cubic aluminum arsenide (AlAs) [No. 216], substitutional Si on the Al site at the Al-core 90° Shockley partial, Burgers vector 1/6⟨112⟩, line along ⟨110⟩, glide plane (111), core structure: glide set, with the double-period reconstruction, one defect per 16.1 Å of line by r2SCAN meta-GGA -> d_NN(Si), bulk, q = +1 2.39 angstrom, Löwdin atomic charge on Si in the bulk (q = +1) 0.41 e